Calculated properties

According to r2SCAN+rVV10, the Mo(110)/w-Al0.67Sc0.33N(0001)/Mo(110) capacitor in short circuit (8 cation planes thick, ordered alloy with zigzag chains of the rarer cation, bcc Mo strained to fit the film, abrupt single-domain model, with 1/3 N added for each outermost cation at its top interface, polarized away from the top interface, at the interface that the polarization points toward) (remark: not checked against measurements; an electrode reconstructed) has an areal density of Sc(film)–Mo(electrode) contacts of 18.1 per nm², a minimum distance between Sc in the film and Mo in the electrode of 2.77 Å and an average Sc–Mo contact length (Sc in the film, Mo in the electrode) of 3.49 Å.
According to r2SCAN with half a core hole, an O atom (neighbours Ga at 1.84 Å (which has 5 O), Ga at 1.88 Å (4 O), Zn at 1.96 Å (4 O)) in a-GaZnO (Ga:Zn = 2:1) (quenched structure 7, no defects, broadening of 1 eV, energy axis shifted so the ZnO peak matches experiment) (remark: such values missed their lab check; a learned potential made the glass) has a photon energy at which the O K-edge absorption cross section first reaches 0.25 Mb of 532.77 eV, a centroid energy of the O K-edge absorption spectrum between 528 and 548 eV of 539.28 eV, an O K-edge XANES peak energy (peak 1 of 2) of 538.2 eV and an O K-edge XAS peak position (peak 2 of 2) of 546.0 eV.
At the PBE0-D3(BJ)/SMD//B3LYP-D4 with 12 explicit outer waters level, [Pt(C3H4N2)(H2O)3]²⁺(aq) + C3H4N2(aq) ⇌ [Pt(C3H4N2)2(H2O)2]²⁺(aq) + H2O (ligand, in any protonation state: imidazole) (remark: the same calculation in ωB97M-V/SMD missed its lab check; the method's mean absolute error on like measurements is 3.3 log units) shows a log K for binding at 25 °C of 15.0.
According to B3LYP-D4/C-PCM, the aqueous cleavage of the Si-O bond of Si(OH)F2-OSiH3 (a cluster model of SiO2) by F⁻ (4 further explicit waters, etchant at 1 mol/L, associative path) (remark: this method missed its lab check) has a rise in G at 25 °C evaluated between the same two points as the ωB97M-V barrier of 58.2 kJ/mol.
At the optB88-vdW//rev-vdW-DF2 level, Ni(CO) adsorbed on Si-terminated NiSi2(111) precovered with 15.6 Ni per nm² (1.15 nm² cell) (remark: the same calculation in rev-vdW-DF2 missed its lab check on clean surfaces) shows an energy of formation from Ni(s), CH4(g), H2O(g) and H2(g) of 1.39 eV and an adsorption energy relative to that on the clean surface (positive = destabilized) of 0.50 eV.
According to r2SCAN ΔSCF, a Ga atom (neighbours O at 1.84, 1.89, 1.96 and 2.04 Å; H at 1.69 Å; nearest metal In at 3.15 Å; 1.69 Å from the defect) at interstitial H (charge -1; as H on metal; nearest metals Ga at 1.7 Å, In at 2.0 Å, Ga at 2.6 Å, In at 3.6 Å and Ga at 3.7 Å) in a-InGaO (In:Ga = 3:1) (remark: not checked against measurements; a learned potential made the glass; usually not the lowest form at this charge; without the cell's charged background, about 0.2 eV higher per unit of positive charge) has a Ga 2p core-level binding energy shift relative to the Ga average in the defect-free film of -0.35 eV.
According to GGA-PBEsol, antisite disorder in AlSc in Pm-3m, #221 (long-range order parameter S = 0.75 (S = 1 fully ordered, S = 0 fully random), ferromagnetic starting moments) (remark: relaxed without spin) has an average magnitude of the atomic magnetic moments of 0.00 μB and a largest absolute magnetic moment on any atom of 0.05 μB.
At the PBEsol ΔSCF on r2SCAN+rVV10 geometries level, a C atom (in C2H3O2; bonded to 2 O and C) of reacted acetic acid (split into C2H3O2 (on Zn) and H (on F)) on fluorinated wurtzite ZnO(0001), with 5.6 bridging F per nm² (coverage 0.92 per nm²) (remark: not checked against measurements; the slab has an unscreened polarization field; other products may be lower; less sure, as electrons probably drifted into a level that the hole pulls down) shows a C 1s core-level shift with respect to C bound to 2 O and another C in gaseous AcOH of -1.43 eV.
At the G0W0@ωB97X-D3(BJ)//ωB97X-D3(BJ) level, gaseous TaOF2 (name: difluorooxotantalum) (remark: not checked against measurements) shows an EB of occupied level 1 (numbered from the HOMO, degenerate levels grouped) of 9.4 eV, an EB of occupied level 2 (numbered from the HOMO, degenerate levels grouped) of 12.5 eV, an EB of occupied level 3 (numbered from the HOMO, degenerate levels grouped) of 12.9 eV, an EB of occupied level 4 (numbered from the HOMO, degenerate levels grouped) of 12.9 eV, an EB of occupied level 5 (numbered from the HOMO, degenerate levels grouped) of 15.7 eV and an EB of occupied level 6 (numbered from the HOMO, degenerate levels grouped) of 16.0 eV.
According to rev-vdW-DF2, the band of the bend of OH bonded to two Hf (the higher in wavenumber of 2 such; 2 modes per cell) at the reacting site before the step O-H* + MoOCl4 → O-MoOCl3* + HCl on hydroxyl-terminated monoclinic HfO2(-111) with 2.3 terminal and 2.3 bridged OH per nm² (computational cell 1.3 nm² in area) (remark: such values missed their lab check in r2SCAN+rVV10; other bonds also changed, which the equation doesn't show) has an intensity-weighted average harmonic wavenumber of 1075 cm-1.
According to B3LYP-D4/C-PCM, the first transition state in the aqueous cleavage of the Sn-O bond of Sn(CH3)2(OH)-OSn(OH)2CH3 (a cluster model of a tin-oxo resist) by H3PO4 (3 further explicit waters, etchant at 1 mol/L, a path on which the metal first binds the new group; at this point: Sn-O forms and Sn-O breaks) has an interatomic distance r(Sn-O) for the bond to the departing group of 2.166 Å, an absolute value of the imaginary frequency of 57 cm-1, a length of the forming Sn–O bond of 2.691 Å and a ∠(incoming group···central atom–leaving group) of 65 deg.
According to r2SCAN-D4//rev-vdW-DF2, solid Hf(C11H19O4)2(NMe2)2 (C11H19O4 has SMILES CC(C)(C)OC(=O)C=C([O-])OC(C)(C)C) (hypothetical molecular crystal, P-1, primitive cell containing 4 f.u., structure prototype: the Ti analog) (remark: the same calculation in rev-vdW-DF2 missed its lab check on differences between like compounds) has a ΔE_sub (static, no vibrations) of 122.6 kJ/mol, a ΔH_sub(298 K) estimated as ΔE_static − 2RT of 117.7 kJ/mol and a change in D4 dispersion energy on sublimation (static, gas minus crystal) of 92.0 kJ/mol.
At the r²SCAN level, Cu on Si's site at the 90° Shockley partial in Si in Fd-3m (Burgers vector 1/6⟨112⟩, line along ⟨110⟩, glide plane (111), core structure: glide set, with the double-period reconstruction, one defect per 15.4 Å of line) (remark: this method missed its lab check) shows a dislocation binding energy for a Fermi level 0.07 eV above the valence band maximum, positive if attractive of 1.12 eV and a dislocation binding energy for a Fermi level 0.59 eV above the valence band maximum, positive if attractive of 1.37 eV.
At the HSE06 ΔSCF on r2SCAN geometries level, a Zn atom (neighbours O at 1.94, 1.97, 2.01 and 2.17 Å; H at 1.85 Å; nearest metal Zn at 2.91 Å; 1.85 Å from the defect) at an O vacancy with one H 2.6 Å away (charge -1; as H on metal; the missing O was bonded to 1 In, 1 Ga and 2 Zn; the metals nearest to the vacant site are Ga at 1.6 Å, In at 1.7 Å, Zn at 2.2 Å, Zn at 2.3 Å and Zn at 3.6 Å) in amorphous indium gallium zinc oxide with an atomic ratio of In:Ga:Zn = 2:1:1 (remark: not checked against measurements; a learned potential made the glass; metals trap two of the electrons, and in HSE06 such forms are almost never as stable as charge +1; without the cell's charged background, about 0.2 eV higher per unit of positive charge) shows a Zn 2p core-level binding energy shift relative to the Zn average in the defect-free film of -0.28 eV.
According to r2SCAN+rVV10, the reaction Si-CH3 + HBr → Si-Br + CH4 of one molecule with one Si-CH3 bond in OSG network (SiCOH) of composition Si22C22O33H66 with as many CH3 groups as silicon atoms (at one 1.85 Å bond picked for a low product, with the attacked Si bonded to 2 O and 2 C, and the leaving C to 3 H and 1 Si at angles of 111°, 111° and 112° to the bond, at the transition state) (remark: the glass is a bond-switching model) has a QTAIM charge of the attacked Si center of 3.01 e, a net Bader charge on the departing C of -0.34 e, a partial charge (Bader) on the molecule's Br of -0.72 e and an AIM charge on the hydrogen atom being transferred of 0.03 e.
According to LC-ωPBE-D3(BJ)/SMD//B3LYP-D4, the wet-etch reaction in which liquid water breaks the Ge-Ge bond of germanium modeled as a Ge(GeH3)(OH)2-GeH3 cluster (no extra explicit H2O, [etchant] = 1 M, direct route, no adduct) (remark: this method missed its lab check; ωB97M-V's barriers for Ge and SiGe are far above those from measured etch rates) has a Δ‡G at 25 °C (greatest increase from the reactants or any preceding local minimum) of 182.5 kJ/mol and a decadic logarithm of the Eyring–Polanyi rate per bond in s⁻¹ at 25 °C in neat water of -19.2.
According to r2SCAN+rVV10, the reaction N-H* + Si(OMe)4 → N-Si(OMe)3* + MeOH (first ligand exchange) on NH2/NH-terminated β-Si3N4(0001) (6.0 and 6.0 nm⁻², respectively) (simulation box cross-sectional area: 1.50 nm2) (remark: charges from the smooth valence density) has a Bader atomic charge on the reacting N centre at the saddle point of -1.91 e, a Bader atomic charge on the reacting H centre at the saddle point of 0.56 e, a Bader atomic charge on the reacting Si centre at the saddle point of 3.18 e and a Bader atomic charge on the reacting O centre at the saddle point of -1.26 e.
At the RPBE//rev-vdW-DF2 level, adsorbed MoOF4 on Mo(110) with preadsorbed F at 10.7 atoms/nm² (slab area 1.12 × 10⁻¹⁴ cm² per cell) (remark: the same calculation in rev-vdW-DF2 missed its lab check on clean surfaces; the layer rearranges into a higher form than its reference, and a lower one may exist; an adsorbed state may be short-lived; the layer has a lower arrangement that the search missed) shows a chemisorption or physisorption energy (negative if bound) of -0.54 eV.
According to HSE06 on r2SCAN+rVV10 geometries, the 180° wall between polar domains on the (21-30) plane of wurtzite CuBr (at -3% biaxial strain transverse to the polar axis, IDB* domain wall, kink-to-kink distance 2½ cells, step carried by the kinks already present) (remark: not checked against measurements; the cell's two walls may interact; the functionals may have ended in unlike forms of the wall; a lower form on the path isn't counted) has an areal energy density of the domain wall of 212.5 mJ/m².
According to rev-vdW-DF2, MeCpH adsorbed on Si-terminated HfSi(210) (axes b < c < a) (MeCpH: 1-methylcyclopentadiene) has a ΔZPE of adsorption of 0.01 eV, a net Bader charge of the adsorbate of -1.08 e, a ΔWF on adsorption, 1.07 nm² per adsorbate of -0.63 eV and a highest-frequency harmonic mode of the adsorbate of 3076 cm-1.
According to DD-PBE0 on HSE06 geometries, a complex of chlorine replacing carbon and vanadium replacing silicon in 4H-CSi (4H polytype, charge +1, spin 3/2, on the quasi-cubic site of C and the quasi-cubic site of Si, about Cs symmetry, nucleus: V with 4 C at 1.98 to 2.43 Å and 1 Cl at 2.35 Å, part of the defect and with the most spin) (remark: not checked against measurements) has an eQV_zz/h (⁵¹V) of -4.39 MHz.
At the r²SCAN level, an O atom (bonded to 1 In, 1 Ga and 2 Zn; 3.07 Å from the defect) at an O vacancy holding one H (charge -1; as H on metal; the missing O was bonded to 1 Ga and 2 Zn; nearest metals Ga at 1.8 Å, Zn at 1.9 Å, Zn at 2.5 Å, Ga at 2.9 Å and Zn at 3.4 Å) in amorphous indium gallium zinc oxide with an atomic ratio of In:Ga:Zn = 1:3:6 (remark: such values missed their lab check; a learned potential made the glass; it may ionize in a larger cell; metals trap two of the electrons, and in HSE06 such forms are almost never as stable as charge +1) shows a NQCC C_Q for ¹⁷O of -1.73 MHz and an asymmetry parameter η of the electric field gradient tensor of 0.71.
According to HSE06 at r2SCAN's lattice, a complex of oxygen replacing phosphorus and a missing indium atom in zinc-blende InP in F-43m, #216 (charge -2, C3v symmetry, local vibrational mode: the 2nd highest of 2, in a phonon gap) (remark: its lab check passed, but had no case like this; the cell may be too small) has a harmonic vibrational frequency (64-site supercell, single k-point) of 245 cm-1.
At the RPBE//r2SCAN+rVV10 level, the etch step *LaBr2 + HBr(g) → *LaBr2-Br + H (on 1 O), where Br is shared with La (HBr splitting its H-Br bond; once the site has reacted with 2 HBr) on bare hexagonal La2O3(0001) (1.20 nm² cell) (remark: not checked against measurements) shows an adsorption energy of the pre-reaction complex (negative if exothermic) of 0.03 eV and a reaction energy ΔEr (product relative to isolated reactants) of -1.39 eV.
At the LC-ωPBE-D3(BJ)/SMD//B3LYP-D4 level, the aqueous cleavage of the Si-C bond of SiF3-C6H5 (a cluster model of a low-k film, as made or after a plasma) by OH⁻ (3 further explicit waters, etchant at 1 mol/L, associative path) (remark: this method missed its lab check) shows a Gibbs energy change from the separated reactants to the first intermediate (adduct) at 25 °C of -63.3 kJ/mol, a Gibbs free energy of TS2 (Si–O bond formation) relative to the separated reactants at 25 °C of -21.9 kJ/mol, a ΔG of the second intermediate vs. separated reactants (adduct, 25 °C) of -22.9 kJ/mol, a G_rel(TS3) referenced to separated reactants, Si-C bond cleavage plus H transfer, 25 °C of 71.4 kJ/mol and a ΔG of the product complex vs. separated reactants (25 °C) of -159.1 kJ/mol.
According to r²SCAN, an O atom (bonded to 4 Zn; 3.13 Å from the defect) at an O vacancy (charge +2; the missing O was bonded to 1 In and 2 Zn; nearest metals In at 2.1 Å, Zn at 2.3 Å, Zn at 2.4 Å, Zn at 3.1 Å and Zn at 3.1 Å) in a-InZnO (In:Zn = 1:5) (remark: not checked against measurements; a learned potential made the glass; without the cell's charged background, about 0.2 eV higher per unit of positive charge; with the core hole its sign may differ) has a ΔEB(O 1s, initial state) with respect to the pristine-film O average of 0.03 eV and an initial-state chemical shift of the O 1s XPS binding energy from the same atom's defect-free value of 0.25 eV.
According to G0W0@ωB97X-D3(BJ)//ωB97X-D3(BJ), gaseous IrCl2(NH2) (name: amidodichloroiridium) (remark: not checked against measurements) has an EB of occupied level 1 (numbered from the HOMO, degenerate levels grouped) of 8.6 eV, an EB of occupied level 2 (numbered from the HOMO, degenerate levels grouped) of 8.7 eV, an EB of occupied level 3 (numbered from the HOMO, degenerate levels grouped) of 9.3 eV, an EB of occupied level 4 (numbered from the HOMO, degenerate levels grouped) of 11.3 eV, an EB of occupied level 5 (numbered from the HOMO, degenerate levels grouped) of 12.2 eV and an EB of occupied level 6 (numbered from the HOMO, degenerate levels grouped) of 12.2 eV.
According to LAK on r2SCAN geometries, an O atom (bonded to 2 Ga and 2 Zn; 2.81 Å from the defect) at an O vacancy (charge 0; the missing O was bonded to 3 Ga; nearest metals Ga at 1.5 Å, Ga at 1.6 Å, Ga at 2.3 Å, Ga at 3.4 Å and Ga at 3.4 Å) in a-GaZnO (Ga:Zn = 5:1) (remark: such values missed their lab check; a learned potential made the glass; the sign means little, as η is near 1) has a NQCC C_Q for ¹⁷O of -1.76 MHz.
At the HSE level, H_i near the o-HfO2(100)/a-SiO2 interface (0.7 Å from interface 1 in a-SiO2, bonded to 1 O for q = +1 and to 1 Si for q = -1) (remark: one site in one model; this method missed its lab check; includes rebonding) shows a ΔQ between the relaxed geometries of charge states +1 and -1 of 8.1 amu^½ Å.
According to r2SCAN+rVV10, an N atom (bonded to C and Ta; accepting an H bond from O) of intact adsorbed Ta(NtBu)(NEt2)3 on a-Al2O3 with OH coverage of 7.2 nm⁻² (coverage 0.45 × 10¹⁴ cm⁻²) (remark: one small patch, and a learned potential made the glass; the surface is metastable, as it has a lower form; at best metastable, as a reacted form is lower) has a N-C bond distance of 1.46 Å, a N-Ta bond distance of 1.84 Å, a H···A contact length of the accepted hydrogen bond (D = O) of 1.61 Å and a vertical position with respect to the top non-H surface atom prior to adsorption of 1.8 Å.
According to r2SCAN+rVV10 on rescaled r2SCAN geometries, N trapped at a vacancy of W in Si2W in I4/mmm, #139 (remark: not checked against measurements) has a log₁₀ cv for 50% N trapping at 100 °C (cv in vacancies per host atom) of -37.7, a log₁₀ cv for 50% N trapping at 400 °C (cv in vacancies per host atom) of -21.4 and a log₁₀ cv for 50% N trapping at 800 °C (cv in vacancies per host atom) of -13.8.
At the r2SCAN+rVV10 with PBEsol's Born charges and ε∞ level, a perovskite SrZrO3 supercell of 8 formula units with 2 Sr replaced by Gd and another 1 Sr removed (minimum-energy configuration among those sampled, fully optimized, Pm symmetry, a ≤ b ≤ c in pseudocubic notation, monodomain, clamped-cell response at 0 K) (remark: not checked against measurements) shows an a-axis large-signal dielectric constant κ for a ±1 MV/cm field swing of 31.6, a P(1 MV/cm) − P(0) along a in the stiffer sense of 2.70 μC/cm², a stored energy density ∫E dP from 0 to 1 MV/cm along a, in the stiffer sense of 1.36 J/cm³, a polarization change ΔP along a under 1 MV/cm applied in the dielectrically softer sense of 2.72 μC/cm² and an energy-storage density W at E = 1 MV/cm (E ∥ a, softer sense) of 1.35 J/cm³.